formula  system  functional  remark  quadrupole coupling C_Q of ⁶⁷Zn [MHz]  field-gradient asymmetry η
a-InGaZnO4 at a low density of 5.24 g/cm³  Zn atom (neighbours O at 1.93, 1.96, 2.05 and 2.18 Å; nearest metal Ga at 2.78 Å; 3.12 Å from the defect) at interstitial H (charge +1; as a hydroxyl; nearest metals In at 2.6 Å, In at 2.7 Å, Ga at 3.0 Å, Ga at 3.1 Å and Zn at 3.1 Å)  DFT (r2SCAN)  such values missed their lab check; a learned potential made the glass  -29.5  0.48